r²SCAN + SOC predicts that KLi2NbSe4 (space group I-42m) has a split-off energy Δ_so of 0.20 eV, a hole-band spin splitting of 39 meV, a linear-in-k valence-band spin-splitting parameter of 0.38 eV Å and an energy separation of the spin-split conduction bands of 0.00 meV.
r²SCAN + SOC predicts that stannite-type Cu2GeHgS4 has a split-off energy Δ_so of 0.066 eV, a hole-band spin splitting of 3 meV, a linear-in-k valence-band spin-splitting parameter of 0.16 eV Å, an energy separation of the spin-split conduction bands of 0.00 meV and a conduction-band spin-splitting coefficient α of 0.09 eV Å.
r²SCAN + SOC predicts that BaSrCdAsP (space group Cmc21) has a split-off energy Δ_so of 0.14 eV, a hole-band spin splitting of 0.00 meV, a linear-in-k valence-band spin-splitting parameter of 0.23 eV Å and an energy separation of the spin-split conduction bands of 0.00 meV.
r²SCAN + SOC gives Br2CdCu2I2 (space group P2) a split-off energy Δ_so of 0.20 eV, a hole-band spin splitting of 11 meV, a linear-in-k valence-band spin-splitting parameter of 0.30 eV Å, an energy separation of the spin-split conduction bands of 0.00 meV and a conduction-band spin-splitting coefficient α of 0.18 eV Å.
r²SCAN + SOC predicts that Br6Rb2Se (space group Fm-3m) has a split-off energy Δ_so of 0.27 eV, a hole-band spin splitting of 0.00 meV, a linear-in-k valence-band spin-splitting parameter of 0.00 eV Å, an energy separation of the spin-split conduction bands of 0.00 meV and a conduction-band spin-splitting coefficient α of 0.00 eV Å.
r²SCAN + SOC gives SSe2Sr3 (space group Immm) a split-off energy Δ_so of 0.32 eV, a hole-band spin splitting of 0.00 meV, a linear-in-k valence-band spin-splitting parameter of 0.00 eV Å, an energy separation of the spin-split conduction bands of 0.00 meV and a conduction-band spin-splitting coefficient α of 0.00 eV Å.
r²SCAN + SOC gives Sr6SeS5 (space group C2/m) a split-off energy Δ_so of 0.17 eV, a hole-band spin splitting of 0.00 meV, a linear-in-k valence-band spin-splitting parameter of 0.00 eV Å, an energy separation of the spin-split conduction bands of 0.00 meV and a conduction-band spin-splitting coefficient α of 0.00 eV Å.
r²SCAN + SOC predicts that F6HfSr (space group Fm-3m) has a split-off energy Δ_so of 0.031 eV, a hole-band spin splitting of 0.00 meV, a linear-in-k valence-band spin-splitting parameter of 0.00 eV Å, an energy separation of the spin-split conduction bands of 0.00 meV and a conduction-band spin-splitting coefficient α of 0.00 eV Å.